Calculated properties

[rev-vdW-DF2] the reaction Ti(CH3NCH2)(N(CH3)2)2(Cp)* → Ti(N(CH3)2)2(Cp)* + CH3NCH2* on Si/Ti-terminated C54-TiSi2(131) (axes a < b < c) (remark: the barrier may be too low, as DFT didn't follow the whole path; an earlier saddle may be higher): Ti–N distance in the transition state, breaking bond = 3.62 angstrom, magnitude of the TS imaginary frequency with the slab atoms held fixed = 54 cm^-1, q_Bader(ads) at the TS = -1.27 e, zero-point energy correction to the forward activation energy = -0.02 eV